First-principles data

amorphous In-Ga mixed oxide with a molar In-to-Ga ratio of 1:2, H atom (neighbours In at 1.85 Å (which has 4 O), Ga at 1.87 Å (5 O); nearest O at 2.51 and 2.56 Å) at an O vacancy holding one H (charge +1; as H on metal; the missing O was bonded to 2 In and 2 Ga; nearest metals Ga at 1.8 Å, Ga at 2.2 Å, In at 2.3 Å, In at 2.7 Å and Ga at 3.5 Å) by LAK on r²SCAN geometries (remark: such values missed their lab check, which had only other elements; a learned potential made the glass; includes a lasting rearrangement of the glass) -> ²H NMR quadrupolar coupling parameter C_Q 0.056 MHz, electric field gradient asymmetry parameter 0.32
reduced-density amorphous InGaZnO4 (ρ = 4.75 g cm⁻³), H atom (neighbours Ga at 1.62 Å (which has 3 O), In at 1.91 Å (4 O); nearest O at 2.76 and 2.76 Å) at an O vacancy holding one H (charge -1; as H on metal; the missing O was bonded to 2 In and 1 Ga; nearest metals Ga at 1.7 Å, In at 1.9 Å, Ga at 3.3 Å, Zn at 3.6 Å and In at 3.7 Å) by HSE06 on r²SCAN geometries (remark: such values missed their lab check, which had only other elements; a learned potential made the glass; it may ionize in a larger cell; metals trap two of the electrons, and in HSE06 such forms are almost never as stable as charge +1) -> ²H NMR quadrupolar coupling parameter C_Q 0.101 MHz, electric field gradient asymmetry parameter 0.07
amorphous In-Ga-Zn oxide (In:Ga:Zn = 2:1:2), H atom (of a hydroxyl; nearest O at 0.982 and 1.82 Å; its O has Zn at 2.11 Å (which has 4 O), In at 2.28 Å (5 O), In at 2.48 Å (5 O)) at interstitial H (charge +1; as a hydroxyl; nearest metals In at 2.5 Å, Zn at 2.7 Å, In at 2.8 Å, Ga at 2.9 Å and In at 3.1 Å) by LAK on r²SCAN geometries (remark: such values missed their lab check, which had only other elements; a learned potential made the glass) -> ²H NMR quadrupolar coupling parameter C_Q 0.244 MHz, electric field gradient asymmetry parameter 0.05
amorphous In-Zn mixed oxide with a molar In-to-Zn ratio of 1:3, H atom (of a hydroxyl; nearest O at 0.977 and 1.91 Å; its O has Zn at 2.00 Å (which has 4 O), Zn at 2.17 Å (4 O), In at 2.33 Å (4 O)) at interstitial H (charge -1; as a hydroxyl; nearest metals Zn at 2.4 Å, Zn at 2.5 Å, Zn at 2.6 Å, Zn at 2.6 Å and Zn at 2.7 Å) by DFT-r2SCAN (remark: such values missed their lab check, which had only other elements; a learned potential made the glass; it may ionize in a larger cell; metals trap two of the electrons, and in HSE06 such forms are almost never as stable as charge +1) -> ²H NMR quadrupolar coupling parameter C_Q 0.258 MHz, electric field gradient asymmetry parameter 0.02
non-crystalline In–Ga–Zn oxide with [In]:[Ga]:[Zn] = 3:1:2, H atom (neighbours Zn at 1.63 Å (which has 3 O), In at 1.90 Å (5 O); nearest O at 2.58 and 2.66 Å) at an O vacancy holding two H (charge 0; as two H on metals; the missing O was bonded to 1 In, 1 Ga and 2 Zn; nearest metals Zn at 1.9 Å, Ga at 1.9 Å, Zn at 2.2 Å, In at 2.8 Å and Ga at 3.4 Å) by LAK on r²SCAN geometries (remark: such values missed their lab check, which had only other elements; a learned potential made the glass) -> ²H NMR quadrupolar coupling parameter C_Q 0.091 MHz, electric field gradient asymmetry parameter 0.04
non-crystalline In–Ga–Zn oxide with [In]:[Ga]:[Zn] = 2:2:1, H atom (neighbours Ga at 1.58 Å (which has 3 O); nearest O at 2.57 and 2.71 Å) at interstitial H (charge -1; as H on metal; nearest metals Ga at 1.6 Å, In at 2.5 Å, Zn at 3.3 Å, Zn at 3.3 Å and In at 3.3 Å) by LAK on r²SCAN geometries (remark: such values missed their lab check, which had only other elements; a learned potential made the glass; usually not the lowest form at this charge) -> ²H NMR quadrupolar coupling parameter C_Q 0.080 MHz, electric field gradient asymmetry parameter 0.05
amorphous Ga-Zn oxide (Ga:Zn = 5:1), H atom (of a hydroxyl; nearest O at 0.974 and 2.15 Å; its O has Ga at 1.92 Å (which has 4 O), Ga at 2.17 Å (4 O)) at interstitial H (charge -1; as a hydroxyl; nearest metals Ga at 2.3 Å, Zn at 2.4 Å, Ga at 2.5 Å, Ga at 2.6 Å and Ga at 2.7 Å) by DFT-r2SCAN (remark: such values missed their lab check, which had only other elements; a learned potential made the glass; metals trap two of the electrons, and in HSE06 such forms are almost never as stable as charge +1; includes a lasting rearrangement of the glass) -> ²H NMR quadrupolar coupling parameter C_Q 0.272 MHz, electric field gradient asymmetry parameter 0.06
non-crystalline In–Ga–Zn oxide with [In]:[Ga]:[Zn] = 1:3:2, H atom (of a hydroxyl; nearest O at 0.984 and 1.89 Å; its O has Zn at 2.01 Å (which has 4 O), Ga at 2.03 Å (4 O)) at interstitial H (charge -1; as a hydroxyl; nearest metals Zn at 2.6 Å, Ga at 2.6 Å, Ga at 2.7 Å, In at 3.3 Å and In at 3.3 Å) by DFT-r2SCAN (remark: such values missed their lab check, which had only other elements; a learned potential made the glass; metals trap two of the electrons, and in HSE06 such forms are almost never as stable as charge +1) -> ²H NMR quadrupolar coupling parameter C_Q 0.239 MHz, electric field gradient asymmetry parameter 0.04
amorphous In2O3, H atom (neighbours In at 1.82 Å (which has 5 O), In at 2.03 Å (5 O); nearest O at 2.73 and 2.78 Å) at interstitial H (charge -1; as H on metal; nearest metals In at 1.8 Å, In at 2.0 Å, In at 3.1 Å, In at 3.4 Å and In at 3.4 Å) by HSE06 on r²SCAN geometries (remark: such values missed their lab check, which had only other elements; a learned potential made the glass; usually not the lowest form at this charge; includes a lasting rearrangement of the glass) -> ²H NMR quadrupolar coupling parameter C_Q 0.069 MHz, electric field gradient asymmetry parameter 0.06
amorphous In-Ga oxide (In:Ga = 2:1), H atom (neighbours In at 1.86 Å (which has 6 O), In at 2.11 Å (3 O); nearest O at 2.47 and 2.62 Å) at an O vacancy holding one H (charge -1; as H on metal; the missing O was bonded to 2 In and 1 Ga; nearest metals In at 1.4 Å, In at 1.9 Å, Ga at 2.2 Å, In at 3.4 Å and In at 3.4 Å) by HSE06 on r²SCAN geometries (remark: such values missed their lab check, which had only other elements; a learned potential made the glass; metals trap two of the electrons, and in HSE06 such forms are almost never as stable as charge +1) -> ²H NMR quadrupolar coupling parameter C_Q 0.042 MHz, electric field gradient asymmetry parameter 0.20
non-crystalline In–Ga–Zn oxide with [In]:[Ga]:[Zn] = 4:1:1, H atom (neighbours Zn at 1.65 Å (which has 3 O), Ga at 1.74 Å (4 O); nearest O at 2.40 and 2.57 Å) at interstitial H (charge -1; as H on metal; nearest metals Zn at 1.7 Å, Ga at 1.7 Å, Zn at 2.3 Å, Zn at 2.7 Å and Ga at 3.1 Å) by LAK on r²SCAN geometries (remark: such values missed their lab check, which had only other elements; a learned potential made the glass; usually not the lowest form at this charge) -> ²H NMR quadrupolar coupling parameter C_Q 0.057 MHz, electric field gradient asymmetry parameter 0.66
non-crystalline In–Ga–Zn oxide with [In]:[Ga]:[Zn] = 1:1:4, H atom (neighbours Ga at 1.74 Å (which has 4 O), Zn at 1.77 Å (3 O); nearest O at 2.52 and 2.77 Å) at an O vacancy holding one H (charge +1; as H on metal; the missing O was bonded to 1 In, 1 Ga and 2 Zn; nearest metals Ga at 1.9 Å, Zn at 2.0 Å, In at 2.5 Å, Zn at 2.6 Å and Zn at 3.3 Å) by DFT-r2SCAN (remark: such values missed their lab check, which had only other elements; a learned potential made the glass) -> ²H NMR quadrupolar coupling parameter C_Q 0.045 MHz, electric field gradient asymmetry parameter 0.67
non-crystalline In–Ga–Zn oxide with [In]:[Ga]:[Zn] = 2:1:1, H atom (of a hydroxyl; nearest O at 0.986 and 1.69 Å; its O has In at 2.24 Å (which has 5 O), In at 2.29 Å (6 O), In at 2.31 Å (5 O)) at an O vacancy holding two H (charge +2; as one H on metal and a hydroxyl; the missing O was bonded to 1 In, 1 Ga and 1 Zn; nearest metals Ga at 1.8 Å, Zn at 2.1 Å, In at 2.1 Å, Ga at 3.0 Å and Zn at 3.6 Å) by HSE06 on r²SCAN geometries (remark: such values missed their lab check, which had only other elements; a learned potential made the glass; includes a lasting rearrangement of the glass) -> ²H NMR quadrupolar coupling parameter C_Q 0.224 MHz, electric field gradient asymmetry parameter 0.06
amorphous In-Ga mixed oxide with a molar In-to-Ga ratio of 1:1, H atom (neighbours Ga at 1.64 Å (which has 4 O), In at 1.80 Å (5 O); nearest O at 2.31 and 2.56 Å) at interstitial H (charge -1; as H on metal; nearest metals Ga at 1.6 Å, In at 1.8 Å, Ga at 3.3 Å, In at 3.3 Å and In at 3.5 Å) by HSE06 on r²SCAN geometries (remark: such values missed their lab check, which had only other elements; a learned potential made the glass; usually not the lowest form at this charge; includes a lasting rearrangement of the glass) -> ²H NMR quadrupolar coupling parameter C_Q 0.108 MHz, electric field gradient asymmetry parameter 0.08
non-crystalline In–Ga–Zn oxide with [In]:[Ga]:[Zn] = 4:2:3, H atom (neighbours Ga at 1.58 Å (which has 3 O); nearest O at 2.52 and 2.66 Å) at an O vacancy holding one H (charge -1; as H on metal; the missing O was bonded to 1 In, 1 Ga and 2 Zn; nearest metals In at 1.4 Å, In at 2.1 Å, In at 2.1 Å, Zn at 3.0 Å and Ga at 3.4 Å) by LAK on r²SCAN geometries (remark: such values missed their lab check, which had only other elements; a learned potential made the glass; metals trap two of the electrons, and in HSE06 such forms are almost never as stable as charge +1) -> ²H NMR quadrupolar coupling parameter C_Q 0.069 MHz, electric field gradient asymmetry parameter 0.05
amorphous In-Ga mixed oxide with a molar In-to-Ga ratio of 3:1, H atom (neighbours In at 1.77 Å (which has 5 O), In at 2.18 Å (5 O); nearest O at 2.21 and 2.58 Å) at interstitial H (charge -1; as H on metal; nearest metals In at 1.8 Å, In at 2.2 Å, In at 2.5 Å, In at 3.0 Å and In at 3.1 Å) by LAK on r²SCAN geometries (remark: such values missed their lab check, which had only other elements; a learned potential made the glass; usually not the lowest form at this charge) -> ²H NMR quadrupolar coupling parameter C_Q 0.047 MHz, electric field gradient asymmetry parameter 0.30